## diamond cubic Si (space group Fd-3m), B on Si's site next to interstitial Si, net spin 1 μB at charge 0 and 0 μB at charge -1
r2SCAN results
remark: one charge is never the lowest (negative U); from an extrapolated curve; such barriers missed their lab check, and real ones can be far lower
classical capture barrier from the configuration-coordinate curves (hole capture at charge -1): 0.18 eV

## wurtzite AlN (space group P63mc), Cl on N's site, net spin 0 μB at charge +2 and 1 μB at charge +1
DD-r2SCAN results
remark: from an extrapolated curve; such barriers missed their lab check, and real ones can be far lower
classical capture barrier from the configuration-coordinate curves (electron capture at charge +2): 0.00 eV
Marcus capture barrier (electron capture at charge +2): 0.00 eV

## monoclinic HfO2 (space group P21/c), N on O's site next to N on O's site, on the O site with 3 Hf neighbours at a mean 2.08 Å and the O site with 3 Hf neighbours at a mean 2.08 Å, net spin 2 μB at charge +2 and 1 μB at charge +1
HISS results
remark: the spin is unsure; such barriers missed their lab check, and real ones can be far lower
classical capture barrier from the configuration-coordinate curves (electron capture at charge +2): 1.06 eV
Marcus capture barrier (electron capture at charge +2): 0.81 eV

## α-Al2O3 (space group R-3c), C on Al's site, net spin 1 μB at charge 0 and 0 μB at charge -1
r2SCAN results
remark: it has rearranged away from the named sites; such barriers missed their lab check, and real ones can be far lower
classical capture barrier from the configuration-coordinate curves (electron capture at charge 0): 0.01 eV
Marcus capture barrier (electron capture at charge 0): 0.01 eV
Marcus capture barrier (hole capture at charge -1): 0.23 eV

## beta-Ga2O3, Re_Ga, Ga site surrounded by 4 O atoms averaging 1.84 Å away, m_tot(q = +4) = 0 μB, m_tot(q = +3) = 1 μB, q = +3 not in its ground-state configuration
HSE06 results
remark: one vibration describes it poorly; from an extrapolated curve; such barriers missed their lab check, and real ones can be far lower
classical capture barrier from the configuration-coordinate curves (electron capture at charge +4): 1.22 eV

## fluorite CaF2, La_Ca, N↑ − N↓ equivalent to 0 μB at q = -1 and 1 μB at q = -2
HSE06 results
remark: a lower electronic state was found; such barriers missed their lab check, and real ones can be far lower
classical capture barrier from the configuration-coordinate curves (electron capture at charge -1): 0.23 eV
Marcus capture barrier (electron capture at charge -1): 0.23 eV

## beta-Si3N4, C_Si, N↑ − N↓ equivalent to 0 μB at q = -2 and 1 μB at q = -3
DD-r2SCAN results
remark: one charge is never the lowest (negative U); one vibration describes it poorly; the carrier changes its orbital on the way; from an extrapolated curve; such barriers missed their lab check, and real ones can be far lower
classical capture barrier from the configuration-coordinate curves (electron capture at charge -2): 0.76 eV
Marcus capture barrier (electron capture at charge -2): 0.19 eV

## hafnium zirconium oxide HfZrO4 (space group Pc, No. 7), H_i-W_Hf associate, total magnetization (μB): 2 for q = -1, 1 for q = -2, metastable minimum for q = -1
r2SCAN results
remark: the host also self-traps holes; such barriers missed their lab check, and real ones can be far lower
classical capture barrier from the configuration-coordinate curves (hole capture at charge -2): 2.40 eV
Marcus capture barrier (hole capture at charge -2): 1.61 eV

## monoclinic ZrO2, N_O, O site surrounded by 3 Zr atoms averaging 2.09 Å away, m_tot(q = 0) = 1 μB, m_tot(q = -1) = 0 μB, q = -1 not in its ground-state configuration
HISS results
remark: one charge is never the lowest (negative U); such barriers missed their lab check, and real ones can be far lower
classical capture barrier from the configuration-coordinate curves (electron capture at charge 0): 1.01 eV
Marcus capture barrier (electron capture at charge 0): 0.89 eV

## cubic In2O3, Ir_In, In site, CN = 6 (O), d_avg = 2.18 Å, M = 2 μB (q = +2), 1 μB (q = +1)
HISS results
remark: the host also self-traps holes; from an extrapolated curve; such barriers missed their lab check, and real ones can be far lower
classical capture barrier from the configuration-coordinate curves (hole capture at charge +1): 0.15 eV

## ZB GaAs, As_i, total magnetization (μB): 0 for q = +1, 1 for q = 0, metastable minimum for q = 0
DD-r2SCAN results
remark: one vibration describes it poorly; such barriers missed their lab check, and real ones can be far lower
classical capture barrier from the configuration-coordinate curves (electron capture at charge +1): 0.14 eV

## α-quartz SiO2, H_i-Al_Si associate, N↑ − N↓ equivalent to 1 μB at q = -1 and 0 μB at q = -2
HISS results
remark: one charge is never the lowest (negative U); the pair isn't bound at some charges; one vibration describes it poorly; such barriers missed their lab check, and real ones can be far lower
classical capture barrier from the configuration-coordinate curves (electron capture at charge -1): 0.07 eV
Marcus capture barrier (electron capture at charge -1): 0.02 eV
Marcus capture barrier (hole capture at charge -2): 1.39 eV